Computed values

Compound	Case	Method	Remark	Gallium-69 hyperfine parameter along the principal axis of weakest coupling [MHz]	Intermediate-magnitude principal value of the ⁶⁹Ga hyperfine tensor [MHz]	Largest-magnitude principal value of the ⁶⁹Ga hyperfine tensor [MHz]
wurtzite gallium mononitride	Sn at the Ga position neighboring Mn at the Ga position (Sn_Ga–Mn_Ga), charge 0, spin 5/2, about C1 symmetry, nucleus: Ga with 4 N at 1.90 to 1.96 Å, 3.17 Å from the atom with the most spin, mean of 2 alike	HSE06	the isotropic part lacks core polarization	7.98	8.79	10.3
monoclinic gallium sesquioxide	Ga self-interstitial neighboring N at the O position (Ga_i–N_O), charge +1, spin 1/2, on the O site with 3 Ga at a mean 1.87 Å, about Cs symmetry, nucleus: Ga with 3 O at 1.85 to 1.95 Å, 1 N at 1.96 Å and 1 Ga at 2.52 Å, part of the defect and with the most spin	HSE06	this charge is never the stable one; the isotropic part lacks core polarization	1767	1771	1959
zincblende gallium monoarsenide	Ir at the Ga position (Ir_Ga), charge 0, spin 1, about Cs symmetry, nucleus: Ga with 4 As at 2.45 Å, 4.05 Å from the atom with the most spin, mean of 2 alike	HSE06	the ground state is unsure; the isotropic part lacks core polarization	41.8	42.9	52.8